Q: What does r2SCAN+rVV10 give for a (1 3 1)-oriented BiK3O surface [C2/m]?
A: The surface energy is 0.32 J/m2.

Q: What does r2SCAN+U, scaled to measurement give for Hf2Ga2Ca3SiO12 [I41/acd]?
A: The energy of Mn²⁺'s emission from r2SCAN+U is 1.98 eV.

Task: estimate the r2SCAN result for Nb2AgO6 [I222].
Answer: largest atomic moment 0.44 μB, magnetisation 0.00 T and lead of parallel spins over the best other order -15 meV per magnetic atom

Task: estimate the HSE06 result for orthorhombic sodium tantalate [Pnma].
Answer: computed least direct gap 4.17 eV, computed band gap with spin-orbit coupling 4.06 eV, density 7.12 g/cm³ and energy above competing phases -51 meV/atom
Experiment gives NaTaO3 (Pnma) a band gap of 4.0 eV (perovskite, powder, solid-state synthesis at 850 °C), a band gap of 4.0 eV (orthorhombic perovskite) and a density of 7.119 g/cm³ (perovskite type, X-ray cell volume).

Q: What does r2SCAN give for a (10-14)-oriented RhY2As2 surface [P63/mmc]?
A: The surface energy is 0.97 J/m2.

Q: What does r2SCAN give for Sn2Ir2LiGe2 [R-3m]?
A: The net magnetic moment is 0.00 μB/atom.

Q: What does r2SCAN with independent particles and HSE06's gap, at long wavelengths give for Ga32As8P23N [P-42m] (gap: HSE06, wavelength: 589, thickness: 500)?
A: The long-wave refractive index by independent particles is 3.03 and the long-wave birefringence by independent particles is 0.003.

Task: estimate the r2SCAN+rVV10 result for ScBa2S3 [C2/m].
Answer: volume 26.2 Å³/atom

Task: estimate the r2SCAN+rVV10 result for Nb2Sr6O11 [P1].
Answer: formation energy -3.13 eV/atom

Task: estimate the r2SCAN result for BiMg3N [P63/mmc].
Answer: density 5.55 g/cm³, energy above competing phases 22 meV/atom and cohesive energy 3.06 eV/atom

Task: estimate the HSE06 result for CaK4Si2Se2S4 [C2].
Answer: computed least direct gap 4.18 eV, computed band gap with spin-orbit coupling 4.08 eV, density 2.54 g/cm³ and energy above competing phases 15 meV/atom

Q: What does HSE06 give for Bi2Ba4Te [I-42d]?
A: The computed band gap is 1.45 eV.

Q: What does r2SCAN give for AlMn3C [Pm-3m]?
A: The formation energy is -0.18 eV/atom.

Q: What does HSE06, on the structure from r2SCAN, of the electrons alone, at long wavelengths give for HfMgGd2O6 [P21/c]?
A: The refractive index is 1.996 and the birefringence is 0.051.

Task: estimate the r2SCAN result for BiSiAsO5 [P-1].
Answer: computed band gap 4.06 eV

Task: estimate the r2SCAN result for a (1 2 0)-oriented Co2ReWP2 surface [Pmn21].
Answer: surface energy 1.94 J/m2